Q: What does PBE0-D3(BJ) on r2SCAN+rVV10 geometries give for one He atom in amorphous phase of Ga2O3 (guest in the most stable position of one cell, its centre 2.72 Å from the nearest atom of the empty glass, nearest guest–host pair He–O at 2.76 Å) (remark: not checked against measurements; a learned potential made the glass)?
A: The solution energy (from the free gas, negative if bound) is 0.00 eV.

Q: What does scalar-relativistic r2SCAN give for an isolated pair of neutral Ar and Hf atoms (lowest electronic state found)?
A: The energy of the next electron configuration found above the lowest (2.4 Å apart) is 0.02 eV, the energy of the next electron configuration found above the lowest (2.6 Å apart) is 0.03 eV, the energy of the next electron configuration found above the lowest (2.8 Å apart) is 0.05 eV, the energy of the next electron configuration found above the lowest (3 Å apart) is 0.03 eV, the energy of the next electron configuration found above the lowest (3.25 Å apart) is 0.01 eV and the energy of the next electron configuration found above the lowest (3.5 Å apart) is 0.01 eV.

Task: estimate the DD-r2SCAN result for substitutional sulfur on the oxygen site in monoclinic HfO2 (energetically preferred configuration in each charge state) (remark: not checked against measurements).
Answer: relaxation volume (charge +2, Fermi level at the valence band top) 5.7 Å³, relaxation volume (charge +2, Fermi level at the conduction band bottom) 8.2 Å³, slope of the formation energy with tensile biaxial strain in the (001) plane (charge +2, Fermi level at the valence band top) -205 meV/% and slope of the formation energy with tensile strain under uniaxial stress along [100] (charge +2, Fermi level at the valence band top) 2 meV/%

Task: estimate the PBE0-D3(BJ)//ωB97X-D3(BJ) result for the gas-phase dissociation Ir(NMe2) → Ir + NMe2 (remark: not checked against measurements).
Answer: bond dissociation energy at 0 K 2.72 eV